[RPBE on rescaled r2SCAN geometries] platinum dialuminide (Fm-3m, no. 225), one B atom captured by the Al monovacancy, 3 Pt and 3 Al around B, counting Al vacancy formation relative to pure Al, B chemical potential set by its α-rhombohedral phase (remark: not checked against measurements): heat of solution without zero-point correction = 2.64 eV
[rev-vdW-DF2] reaction Al(CH₃CH(CH₂)CH₃)* + H* → Al* + CH₃CH(CH₃)CH₃* on Al-terminated NiAl(100) (remark: this method missed its lab check): activation barrier with respect to the separately adsorbed reactants = 1.84 eV
[GGA-PBEsol] α-cristobalite SiO2(101) with 4.9 single silanols per nm², band of the bend of OH bonded to Si (mixed with the Si-O stretch of OH bonded to Si; the lower in wavenumber of 2 such; one mode per cell) at the reacting site after the step O-H* + SiMe3(OMe) → O-SiMe2(OMe)* + CH4, 1.6 nm² cell (remark: such values missed their lab check in r2SCAN+rVV10; the product may have lower forms): ω_harm = 879 cm⁻¹
[ωB97M-V//ωB97X-D3(BJ)] gas-phase dissociation BMe2(dmae)⁺ (in loosely held pieces) → BMe2 + dmae⁺ (rearranged), dmae: 2-dimethylaminoethoxo (remark: not checked against measurements): D(0 K) = 3.00 eV